First-principles data

PBEsol predicts that Zr4AuAg in P4/mmm has a formation energy from the elements of -0.3 eV per atom.
r2SCAN predicts that Pb5Si3 in Pm has a formation energy from the elements of 0.4 eV per atom.
Experimentally, ZnGeAs2 (I-42d) has a formation enthalpy of -73.2 kJ/mol. HSE06 predicts that zinc germanium arsenide in R3m (remark: doubtful: it includes the strain energy of another functional's geometry) has a formation energy from the elements of -0.2 eV per atom.
PET-OMat-S (machine-learned potential) predicts that Mg3Rh3In in R-3m has a formation energy from the elements of -0.5 eV per atom.
LDA predicts that indium trihydride in Immm has a formation energy from the elements of 0.3 eV per atom.
HSE06 predicts that Co4Mn3Fe in Im-3m has a formation energy from the elements of -0.1 eV per atom.
PBEsol predicts that CdSnSeO6 in P312 has a formation energy from the elements of -1.1 eV per atom.
LDA gives CsNaSe in P4/nmm a formation energy from the elements of -1.2 eV per atom.
PBEsol predicts that NaCaCdSb in F-43m has a formation energy from the elements of -0.5 eV per atom.
r2SCAN predicts that ZrAg5O3 in P31m has a formation energy from the elements of -0.9 eV per atom.
PET-MAD-S 1.6 (machine-learned potential) gives NbV2MoB4 in Amm2 a formation energy from the elements of -0.8 eV per atom.
PET-MAD-S 1.6+D3(BJ) (machine-learned potential) predicts that LiBa2CuBi2 in P-6m2 has a formation energy from the elements of -0.8 eV per atom.